A neutral N-site vacancy in Sc2TiN3 in I4/mmm was studied in r²SCAN, where its M_tot(with vacancy) − M_tot(pristine) equals 0.00 Bohr magnetons.
O in an interstitial position in TiTa2C2 in C2/c was studied in r²SCAN, where its binding energy of a single interstitial O atom equals 4.17 eV, its partial atomic volume of a single added O atom equals 0.4 Å3 and its M_tot(host cell + one O atom) − M_tot(host cell) equals 0.00 Bohr magnetons.
Within r²SCAN+rVV10, a (10-10) slab of CaCoOSe in P63mc is found to have a surface energy σ of 0.77 J m-2.
A (3 1 0) slab of Ta5Ge3 in I4/mcm was studied in r²SCAN, where its surface energy σ equals 2.24 J m-2.
Within r²SCAN, NaGd2CuS4 in Cmcm is found to have a bulk modulus of 54 GPa.
Within GGA-PBEsol, Rh36IrSn23 in R3 is found to have a mean atomic volume of 17.5 Å³ per atom.
Within r²SCAN, NbRhSi in Pnma is found to have an elongation of the crystal's equilibrium form of 1.01, a flatness of the equilibrium crystal shape of 1.03, a fraction of the Wulff shape covered by the predominant {hkl} family of 36 %, an average surface energy γ_avg of the Wulff particle of 2.543 J m-2, a formation energy of a 5 nm nanoparticle of -0.640 eV per atom and a Wadell sphericity of the Wulff polyhedron of 0.95.
Within r²SCAN, Sc35CuSb18P18 in P3m1 is found to have a mean atomic volume of 21.9 Å³ per atom.